Simulation summary

HSEsol gives MgCd4S5 [I-4] a computed Eg^dir of 2.48 eV, a ρ of 4.37 g/cm3 and an E_compound − E_competing phases of 14 meV atom⁻¹.
DFT (r2SCAN) gives LiGaSi2O6 [Aea2] a computed Eg^dir of 5.11 eV.
HSEsol predicts that TlAlSiTe4 [P2] has a computed Eg^dir of 1.14 eV, a ρ of 5.42 g/cm3 and an E_compound − E_competing phases of 91 meV atom⁻¹.
hybrid DFT (HSE06) gives TlTi2F7 [I4/mmm] a computed Eg^dir of 3.62 eV.